## SnSi7 (P-43m)
DFT-PBEsol results
calculated density: 3.031 g/cc
average distance from each atom to its closest neighbor: 2.395 Å
a-axis length: 5.569 Å
mean Sn-site bond distance (CN = 4): 2.526 Å